First-principles data

Ba1 Pt1 Sb1 in P-6m2, hexagonal, (11-20) face, 4.5 Å film by GGA-PBEsol -> mean distance to the nearest neighbour 2.813 Å, distance between the film's outermost nuclei 3.325 Å, shortest distance between two atoms 2.574 Å
SiO2 (silicon(IV) oxide), (0001) thin film, about 7 Å thick, with Se for the outermost O by PBE0@PBE -> calculated band gap 4.26 eV